[PBEsol] calcite-type FeCO3, same cell size and shape as MnCO3: DOS near E_F (about ±0.2 eV) = 1.119 states/eV per atom, maximum local spin moment = 3.466 μ_B; vs expt.: unstrained FeCO3 (calcite type, R-3c): ordered moment 5 μB (for Fe, neutron diffraction)
[LDA] 9R Li, +2% strain applied along the [0001] axis: DOS near E_F (about ±0.2 eV) = 0.499 states/eV per atom, average Fermi velocity = 7.661 10⁵ m/s
[PBEsol] As3Se2S [P-3m1], under 5 GPa: DOS near E_F (about ±0.2 eV) = 0.473 states/eV per atom
[AM05] ZrMnNi2 [Amm2]: DOS near E_F (about ±0.2 eV) = 0.785 states/eV per atom, average Fermi velocity = 2.540 10⁵ m/s, spin polarization P close to the Fermi level = -8.25 %, maximum local spin moment = 3.478 μ_B